| crystal | system | method | remark | log10 hopping rate [s⁻¹], easiest (lowest-Ea) H hop among metals, charge +1, 100 °C | log10 hopping rate [s⁻¹], easiest (lowest-Ea) H hop among metals, charge +1, 250 °C | log10 hopping rate [s⁻¹], easiest (lowest-Ea) H hop among metals, charge +1, 400 °C |
|---|---|---|---|---|---|---|
| one hydrogen atom at an oxygen vacancy site in amorphous InGaZnO₄ with a low density of 5.24 g/cm³ | site-averaged | DD-PBE0 + transition-state theory with r2SCAN prefactors | a learned potential made the glass; not checked against measurements | -4.5 | 0.6 | 3.4 |